Simulation summary

Crystal & Space group & Functional & Bulk modulus K [GPa] \\
\hline
Ta$_2$Sr$_2$O$_7$ & Fd-3m & r2SCAN+rVV10 & 171 \\